Crystal & Symmetry & Case & Functional & Remark & Result \\
\hline
AgAlSiSe4 & I-4 & Al vacancy, in the growth that favours it most & r2SCAN+rVV10 with HSE06 band edges & further charges may be stable & formation energy with Fermi level at valence band top (charge +3) 1.86 eV; formation energy with Fermi level at valence band top (charge +2) 1.67 eV; formation energy with Fermi level at valence band top (charge +1) 1.96 eV; formation energy with Fermi level at valence band top (charge 0) 2.44 eV; formation energy with Fermi level at valence band top (charge -1) 2.83 eV; formation energy with Fermi level at valence band top (charge -2) 4.25 eV \\
Ga2GeSe & I-42d & Ge on Se's site, in the growth that favours it most & r2SCAN with HSE06 band edges & further charges may be stable & formation energy with Fermi level at valence band top (charge 0) 1.25 eV; formation energy with Fermi level at valence band top (charge -1) 1.53 eV; formation energy with Fermi level at valence band top (charge -2) 2.08 eV \\
BeMgO₂ & Pna2₁, #33 & Li(Mg), under the most favorable growth conditions for the defect & r2SCAN with HSE06 band edges & further charges may be stable & formation energy with Fermi level at valence band top (charge +1) 1.50 eV; formation energy with Fermi level at valence band top (charge 0) 0.69 eV; formation energy with Fermi level at valence band top (charge -1) 2.54 eV \\
ZnSr₂P₂ & Cmc2₁, #36 & v(Sr), Wyckoff position 4a at (0, 0.03, 0), chemical potentials most favourable to the defect & r2SCAN+rVV10 with HSE06 band edges & - & formation energy with Fermi level at valence band top (charge +4) 2.42 eV; formation energy with Fermi level at valence band top (charge +3) 2.46 eV; formation energy with Fermi level at valence band top (charge +2) 2.31 eV; formation energy with Fermi level at valence band top (charge +1) 2.93 eV; formation energy with Fermi level at valence band top (charge 0) 3.07 eV; formation energy with Fermi level at valence band top (charge -2) 3.32 eV \\